Computed values

Within r²SCAN+U, MgMnSi2O6 (space group C2/c) is found to have an elastic stiffness constant C46 of -1.2 GPa.
Na4WO5 (space group P-1) was studied in r²SCAN, where its elastic stiffness constant C44 equals 45.6 GPa, its elastic stiffness constant C55 equals 45.0 GPa, its elastic stiffness constant C66 equals 38.8 GPa, its elastic stiffness constant C14 equals -0.6 GPa, its elastic stiffness constant C15 equals -1.3 GPa and its elastic stiffness constant C16 equals -0.7 GPa.
Within r²SCAN+rVV10, LiPbSmCl6 (space group P-31c) is found to have a principal EFG component V_zz at the Li site of -0.019 ×10²¹ V/m², a quadrupole asymmetry parameter for lithium of 0.00, an unsigned quadrupole coupling constant (QCC) of Li of 0.018 MHz, a highest ν_NQR(Li) of 0.009 MHz, a principal EFG component V_zz at the Pb site of 0.126 ×10²¹ V/m² and a quadrupole asymmetry parameter for lead of 0.00.
YAlTeO6 (space group P-31c) was studied in r²SCAN shifted to the HSE06 gap, where its optical absorption edge at 1 μm⁻¹ (direct transitions only) equals 5.97 eV, its calculated excess of the optical onset over the energy gap equals 0.33 eV, its optical absorption edge at 10 μm⁻¹ (direct transitions only) equals 6.20 eV, its linear absorption coefficient (direct transitions, 589 nm) equals 0.00 per μm and its ideal PCE at 0.5 μm absorber thickness (direct transitions only) equals 0.0 %.
C22H8F8 (space group P-1) was studied in r²SCAN+rVV10, where its energy above hull (E_hull) equals 388 meV/atom, its cohesive energy per atom equals 5.46 eV/atom and its ρ equals 1.83 g/cc.
Within r²SCAN, W2P3 (space group C2/m) is found to have a real dielectric function ε_1(633 nm) of 8.2 and an ε_2 at 633 nm of 16.
Within r²SCAN+U+rVV10, C3H4FeO5 (space group Pc) is found to have a bulk modulus B_0 of 24 GPa.
Within r²SCAN+U+rVV10, Fe3(SO4)2(OH)5·2H2O (space group P1) is found to have an average Fe Bader charge of 2.01 e, an average H Bader charge of 0.64 e, an average S Bader charge of 4.09 e and an average O Bader charge of -1.33 e.